Simulation summary

4H-silicon carbide, F-for-C substitution (FC), 4H polytype, charge 0, spin 1/2, on the quasi-cubic site of C, about Cs symmetry, nucleus: C with 4 Si at 1.83 to 1.89 Å, 1.83 Å from the atom with the most spin, mean of 2 alike
functional: HSE06
A(¹³C) principal value (smallest in magnitude): 18.8 MHz
principal ¹³C hyperfine coupling constant of intermediate magnitude: 19.0 MHz
¹³C hyperfine tensor eigenvalue with the largest absolute value: 25.9 MHz
part of the ¹³C hyperfine constant a_iso due to core-electron spin polarization: -0.19 MHz